Computed values

triclinic Ba5 O28 Ru9 in No. 1 was studied in r2SCAN, where its G equals 32 GPa and its elastic modulus equals 86 GPa.
Within r2SCAN, monoclinic B2 Be1 O4 in No. 9 is found to have a G of 179 GPa and an elastic modulus of 434 GPa.
Sn in Ia-3 was studied in PBEsol, where its G equals 14 GPa and its elastic modulus equals 38 GPa. Experiment gives Sn (I41/amd) a shear modulus of 17.2 GPa and a Young's modulus of 45 GPa (293 K).
Within r2SCAN, cubic Cu22 Mg1 Sr6 in No. 225 is found to have a G of 26 GPa and an elastic modulus of 68 GPa.
tetragonal Cu1 V1 in No. 129 was studied in r2SCAN, where its G equals 70 GPa and its elastic modulus equals 185 GPa.
orthorhombic Co5 Eu1 P3 in No. 63 was studied in r2SCAN, where its G equals 101 GPa and its elastic modulus equals 254 GPa.
monoclinic Ca2 Cr1 O12 Re2 in No. 15 was studied in r2SCAN, where its G equals 24 GPa and its elastic modulus equals 62 GPa.
cubic Hf1 Os2 Si1 in No. 225 was studied in r2SCAN, where its G equals 118 GPa and its elastic modulus equals 310 GPa.
tetragonal Al1 Pt5 Si1 in No. 123 was studied in r2SCAN, where its G equals 93 GPa and its elastic modulus equals 246 GPa.
orthorhombic ordered Ge0.6875Si0.3125O2 in No. 65 was studied in r2SCAN, where its G equals 166 GPa and its elastic modulus equals 412 GPa.
hexagonal Mo3 N6 Ta1 in No. 193 was studied in r2SCAN, where its G equals 178 GPa and its elastic modulus equals 434 GPa.
Within r²SCAN+rVV10, tetragonal Ca3 Ge2 Ni2 Se3 in No. 139 is found to have a G of 28 GPa and an elastic modulus of 73 GPa.